Sc6CuSb2 (space group #189) was studied in DFT (r2SCAN), where its enthalpy of formation equals -0.65 eV/atom. Within r2SCAN+rVV10, Fr2NaCu2Cl6 (space group #12) is found to have an enthalpy of formation of -1.56 eV/atom. Within DFT (r2SCAN), K2PtH4 (space group #136) is found to have an enthalpy of formation of -0.49 eV/atom. BaRuO4Br (space group C2/m) was studied in DFT (r2SCAN), where its enthalpy of formation equals -1.53 eV/atom. Within r2SCAN+rVV10, CsSrSbCl6 (space group #149) is found to have an enthalpy of formation of -1.94 eV/atom. CaLa3Te4 (space group #65) was studied in r2SCAN+rVV10, where its enthalpy of formation equals -1.84 eV/atom. Within r2SCAN+rVV10, NbTe2 (space group P63/mmc) is found to have an enthalpy of formation of -0.53 eV/atom. C10H18O10Sr (space group #2) was studied in r2SCAN+rVV10, where its enthalpy of formation equals -0.84 eV/atom.